First-principles data

Crystal & Case & Functional & Remark & Result \\
\hline
substrate-free ZrO$_{2}$ film with a thickness of 5 cation layers, cut parallel to the (111) plane of the polar Pca21 crystal & polar axis [001], positive face: F⁻ added, negative face: O → F, 1 each per 46 Å² & PBEsol on r2SCAN+rVV10 geometries & not checked against measurements & surface formation energy (mean of both faces, relative to the crystal and free HF and H2O at 0 K) 0.77 J/m2; E$_{rel}$ w.r.t. bulk monoclinic P21/c, HF(g) and H$_{2}$O(g) at 0 K 272.7 meV per cation; E(parent bulk) − E(monoclinic P21/c bulk) 52.3 meV per cation; energy change relative to the clean slab per surface charge pair added, with HF uptake and H$_{2}$O release (negative if favourable) -2.966 eV; vacuum level on the side the polarization points toward minus that on the opposite side 0.31 eV \\
a free-standing (112) film of 8 cation layers cut from tetragonal (P42/nmc) Hf0.5Zr0.5O2 & indexed on a 3.6 × 3.6 × 5.2 Å cell, Hf and Zr in alternate planes, at +3% biaxial strain, bare & r2SCAN+rVV10 & not checked against measurements; it may have no barrier to the lower form; only metastable & surface formation energy (mean of both faces, relative to the equally strained crystal) 1.90 J/m2; energy difference ΔE relative to the undeformed monoclinic (P21/c) bulk crystal 717.5 meV per cation; E$_{rel}$ with respect to the lowest minimum located for this film 57 meV per cation; magnitude of the vacuum-level offset between the two faces 0.00 eV \\
freestanding (100)-oriented monoclinic HfO$_{2}$ (P21/c) thin film with a thickness of 7 cation layers & bare surfaces & HSE06 on r2SCAN+rVV10 geometries & not checked against measurements & surface formation energy (mean of both faces) 2.04 J/m2; ΔE vs. bulk monoclinic (P21/c) 494.5 meV per cation; magnitude of the vacuum-level offset between the two faces 0.26 eV \\